tetragonal CsO2(001), 7.1 Å film; r2SCAN meta-GGA; work function: 4.18 eV
orthorhombic NiRu6Ta5(001) in Immm, 19.1 Å film; BEEF-vdW; work function: 4.86 eV
Ti3CuZn2 in P4/mmm, (110) surface, 3.9 Å film; HSE03; work function: 3.76 eV
hexagonal GaHf6P2(10-10) in P-62m, 12.3 Å film; HISS; work function: 3.71 eV
hexagonal Pt5Fe(10-10) in P-62m, 12.4 Å film; HSE03; work function: 5.15 eV
ScGeTe3, Se_Te center (next to 3 Ge and 3 Sc) in a sheet, 1 in 12; HSE06 hybrid DFT; work function: 5.48 eV
orthorhombic Ni5GeAs2(001) in Immm, 11.2 Å film; HSE06 hybrid DFT; work function: 5.18 eV
tetragonal RhLaAsF(101) in P4/nmm, 10.9 Å film; HSE12s; work function: 2.67 eV